{"formula": "2H-tungsten(IV) sulfide", "case": "W-site Na (Na_W)", "xc": "DFT-HSE06", "remark": "this charge state isn't settled", "nearest-neighbour Na–S distance, charge state 0 [Å]": 2.53, "Δr(Na) from the lattice site, q = 0 [Å]": 0.04, "nearest-neighbour Na–S distance, charge state -1 [Å]": 2.53, "Δr(Na) from the lattice site, q = -1 [Å]": 0.01, "nearest-neighbour Na–S distance, charge state -2 [Å]": 2.53, "Δr(Na) from the lattice site, q = -2 [Å]": 0.04}